a-InGaZnO₄ model prepared by cooling at 3 K/ps, Zn atom (bonded to 4 O; 3.47 Å from the defect) at interstitial H (charge +1; as a hydroxyl; nearest metals In at 2.5 Å, In at 2.7 Å, In at 2.7 Å, Zn at 2.7 Å and Ga at 2.7 Å) by DFT (r2SCAN) (remark: such values missed their lab check; a learned potential made the glass) -> zinc-67 quadrupolar coupling C_Q 25.1 MHz, quadrupolar asymmetry parameter η_Q 0.71